Computed values

At the GGA-PBEsol level, RbHgTlCl6 (space group P312, no. 149) shows a calculated band gap of 2.05 eV.
In experiments on bulk AuCu3 (phase not stated), the band gap is 0 eV (metallic, no gap). At the r²SCAN level, the (110) facet of AuCu3 (space group Pmmm, no. 47) (8.6 Å thick) shows a calculated band gap of 0.00 eV.
According to PBEsol+DMFT, the (100) surface of PdCuAsO (space group P4/nmm) (3.9 Å film) has a calculated band gap of 0.00 eV.
According to HSE, the (11-20) facet of MgYCuP2 (space group P3m1, no. 156) (16.0 Å thick) has a calculated band gap of 1.16 eV.
At the HSE level, PbGaF5 (space group C2/c) shows a calculated band gap of 5.72 eV.
At the TASK level, a 2D form of GaAl2Te3 (space group C2/m, no. 12) (2-layer) shows a calculated band gap of 2.45 eV.
According to HSE, Sr2LiAg3Al2Se8 (space group P2, no. 3) has a calculated band gap of 0.00 eV.
At the HSE level, the (100) facet of SrHfIr2Al (space group I-4m2, no. 119) (12.7 Å thick) shows a calculated band gap of 0.00 eV.
At the GGA-PBEsol level, the (0001) facet of La3Co3Sb (space group P6_3/m, no. 176) (6.4 Å thick) shows a calculated band gap of 0.00 eV.
According to HSE, the (010) surface of BaPbHgO2Br2 (space group Cm) (4.1 Å film) has a calculated band gap of 4.30 eV.
In the lab, HfNi2Sn (Fm-3m) shows a band gap of 0 eV (Heusler, a metal, no gap). At the HISS level, full-Heusler HfNi2Sn shows a calculated band gap of 0.00 eV.
According to SOGGA, a (11-20) surface slab of Rb2K2BeAs2 (approximately 8 Å thick, indexed in the ordered unit cell, with Zn on the outermost Be sites) has a calculated band gap of 0.26 eV.
According to r2SCAN+rVV10, TaCo2Al5 (space group P2/m, no. 10) has a calculated band gap of 0.00 eV.
According to r²SCAN, the (100) facet of TaNbNi (space group Fddd, no. 70) (3.8 Å thick) has a calculated band gap of 0.00 eV.
According to HSE, the (100) facet of Cs2RuO2Cl4 (space group I4/mmm, no. 139) (10.9 Å thick) has a calculated band gap of 2.84 eV.
At the HSE level, the (11-20) surface of Pb2STe (space group R3m) (12.8 Å film) shows a calculated band gap of 1.64 eV.
At the HSE level, the (10-10) facet of IrNi2Sb6 (space group P-31m, no. 162) (11.5 Å thick) shows a calculated band gap of 0.00 eV.
According to HSE, the (100) facet of InGa2As2Sb (space group I-4m2, no. 119) (8.4 Å thick) has a calculated band gap of 1.25 eV.
According to r2SCAN+rVV10, WReSn (space group I4/mmm, no. 139) has a calculated band gap of 0.00 eV.
In the lab, ZnO (wurtzite, P63mc) shows a band gap of 3.37 eV (bulk). According to optB86b-vdW, ZnO (space group Pbca, no. 61) has a calculated band gap of 0.82 eV.
According to HSE, Mn2Ge (space group I4/mmm, no. 139) has a calculated band gap of 0.00 eV.
At the GW (G0W0@PBEsol) level, Cu2C2N2SeS (space group Pm) shows a calculated band gap of 2.92 eV.
At the MS-PBEl level, the (101) facet of SrRh2Sn2 (space group I4/mmm, no. 139) (4.1 Å thick) shows a calculated band gap of 0.00 eV.
According to HSE12, the (100) surface of MgPt5Pd2 (space group I4/mmm) (5.8 Å film) has a calculated band gap of 0.00 eV.